First-principles data

* monoclinic NiCs₂P₂S₆ [P2₁/c]: r2SCAN+rVV10 m_e* 37.00 m_0